Simulation summary

At the DD-PBE0 on HSE06 geometries level, N on As's site next to O on As's site in zinc-blende GaAs (F-43m) (charge 0, spin 1/2, about Cs symmetry, nucleus: As with 4 Ga at 2.45 to 2.48 Å, 5.65 Å from the atom with the most spin) (remark: this charge is never the stable one) shows a quadrupole coupling eQVzz/h of ⁷⁵As of 17.9 MHz and a net spin on the atom (in its Voronoi cell) of 0.017 electrons.